First-principles data

amorphous SiO2 with a monoclinic HfO2(001) overlayer, added Y atom (bonded to 6 O at 2.06 to 2.87 Å; 0.9 Å into the monoclinic HfO2 from the interface) at Y on Hf's site (charge -1; 0.9 Å into the monoclinic HfO2 from the interface) in a stack by PBEsol ΔSCF on HSE06 geometries (remark: atoms' shifts narrowly missed their lab check; one small model of the interface) → difference of the Y 3d binding energy from that of gaseous YF3 (the solid's counted from the valence band maximum of monoclinic HfO2, and the gas's from the vacuum level) -10.82 eV